With r²SCAN, we obtain for Al₃P₂Sb in P4̄m2 a lattice constant a of 4.039 Å and a lattice constant c of 17.08 Å.

With PBEsol, we obtain for the Cu-Cd-Bi compound CuCdBi in F4̄3m a density of states within about 0.4 eV of the Fermi level of 0.341 states/eV per atom.

Calculations on SrRh₄P₃ (strontium rhodium phosphide) in P4/mmm with rev-vdW-DF2 yield a density of states within about 0.4 eV of the Fermi level of 0.377 states/eV per atom.

Calculations on Fe_Si in alpha-Co₂Si (doped with 12.5% iron) with r²SCAN yield a density of states within about 0.4 eV of the Fermi level of 0.699 states/eV per atom, a spin polarisation near the Fermi level of -29.38 %, a net spin moment of the cell of 16.16 μB and a largest spin moment on one atom of 2.858 μB.

Calculations on Na2SnGeF4Br2 in Pm with r²SCAN (remark: doubtful) yield a mean electron mass of 0.89 electron masses.

With HISS+SOC, we obtain for a (100) slab of Zn₂CdSTe₂ in Imm2 (d_slab = 12.6 Å) a computed smallest direct gap of 2.411 eV.

With r²SCAN+D3(BJ), we obtain for As_S (site 5 of 5) in Sn₄S₅SeTe₂ in Pm (substituted fraction x = 1/10) a substitution energy of 1.06 eV.

With PBEsol, we obtain for Oᵢ× in Ir-Pd compound IrPd₃ in I4/mmm (32-atom host supercell, Ir-rich regime) a defect formation energy of 1.32 eV.

Calculations on Y₂Pt₃PdGe₄ (yttrium platinum palladium germanide) in P4̄m2 with PBEsol yield a density of states within about 0.4 eV of the Fermi level of 0.492 states/eV per atom.

Calculations on Ba₄SiGe₇ in R3 with r²SCAN yield a volume of 27.5 Å³ per atom.

With r²SCAN, we obtain for a (101̄0) slab of Sn₂NiF₆ (tin nickel fluoride) in P3̄ (d_slab = 5.1 Å) a net moment of 0.22 μB per atom.

With PBEsol, we obtain for the (10-10) surface of NaTl2CrCl6 in P-3m1 (11.9 Å film) an ionization potential of 5.74 eV.

With SOGGA, we obtain for Zn_Bi× in ZnBi₂O₆ (zinc bismuth oxide) in P3̄1m (27-atom supercell, referenced to the pure elements) (remark: doubtful: it includes the strain energy of another functional's geometry) a defect formation energy of 3.30 eV.

Calculations on a (100) thin film of Ti-Pd-Sn compound TiPd₂Sn (~8 Å thick ({110} of the parent tetragonal lattice)) with PBEsol+DMFT yield a largest lasting moment of a d shell in the paramagnet of 0.688 μB, a largest instantaneous moment of a d shell of 1.723 μB and a mass enhancement of the quasiparticles of 1.367.

With rVV10, we obtain for a two-dimensional crystal of YHSe₂ in P2₁/m (2 layers thick) an ionization potential of 5.98 eV.

Calculations on As_Mg in Mg₂SiO₄ in I4₁/amd (substituted fraction x = 1/8) with PET-OMat-S (machine-learned potential) yield a substitution energy of 6.63 eV.

Calculations on Nb_Si (6-fold site) in γ-Si₃N₄ (doped with 4.17% niobium) with sX-LDA yield a computed gap between filled and empty levels of 1.996 eV, a net spin moment of the cell of 1 μB and a largest spin moment on one atom of 0.769 μB.

Calculations on a (110) film of TiPt2Al (about 8 Å thick, with Ga for the outermost Al) with PBEsol yield a work function of 4.56 eV.

Calculations on the (110) surface of Mn4Fe2PtNi3 in P4mm (4.0 Å film) with WC yield a density of states within about 0.2 eV of the Fermi level of 0.741 states/eV per atom, a spin polarisation near the Fermi level of -19.23 % and a largest spin moment on one atom of 4.148 μB.

Calculations on Sb_Sn in Sr₄SnO₆ (strontium tin oxide) in R3̄c (substituted fraction x = 1/4) with HSE06 (remark: doubtful: the cell isn't fully relaxed) yield a substitution energy of 2.19 eV.

With DD-r²SCANH, we obtain for K₂TeI₄ in I4/mmm a computed band gap of 3.14 eV.

Calculations on a (100) slab of Ba₂IrO₃ (barium iridium oxide) in Immm (d_slab = 7.7 Å) with PBEsol yield a computed band gap of 0.00 eV.

Calculations on a (100) slab of La₂SnSe₅ (lanthanum tin selenide) in Pbam (d_slab = 4.0 Å) with r²SCAN yield a surface energy of 0.45 J/m².

With PBEsol, we obtain for Pt_Ir in Y-Ir-Pd-Ga compound Y₂IrPd₃Ga₄ in P4̄m2 (substituted fraction x = 1/4) a substitution energy of -0.61 eV.

Calculations on a (110) slab of Pb₅Se₄Te in I4/mmm (d_slab = 12.4 Å) with HSE06 yield a mean distance to the nearest neighbour of 2.901 Å, a distance between the film's outermost nuclei of 9.915 Å and a shortest distance between two atoms of 2.842 Å.

Calculations on the Ti-Ga compound Ti₂Ga₃ in P4/m with BEEF-vdW (remark: doubtful: it includes the strain energy of another functional's geometry) yield an energy of formation of -0.43 eV per atom.

With PBEsol, we obtain for Pt substituting for Si in Nb5Si3 in P63/mcm (1 in 12) a substitution energy of 0.72 eV.

Calculations on a (112̄0) thin film of Fe-Co compound Fe₆Co (film thickness ~10 Å, {321}-oriented with respect to the parent cubic axes, Al in place of the outermost Fe) with LDA yield a density of states within about 0.2 eV of the Fermi level of 0.922 states/eV per atom, a spin polarisation near the Fermi level of -6.85 % and a largest spin moment on one atom of 2.436 μB.

Calculations on a neutral Zn-on-Mg antisite in MgZn4 in C2/m (30-atom cell, Zn-rich) with HSE06 (remark: doubtful: it includes the strain energy of another functional's geometry) yield a defect formation energy of 0.16 eV.

Calculations on RuK₂Cl₄Br₂ in I4/mmm with PET-OMat-S (machine-learned potential) yield an energy of formation of -1.29 eV per atom.

With r²SCAN+rVV10, we obtain for V_La× (site 1 of 2) in SrLa₂HfO₆ (strontium lanthanum hafnium oxide) in R3 (40-atom supercell, referenced to the pure elements) a defect formation energy of 12.58 eV.

Calculations on a (110) slab of Y-In-Al compound Y₅InAl₄ in P4/mmm (d_slab = 5.1 Å) with LDA yield a work function of 3.38 eV.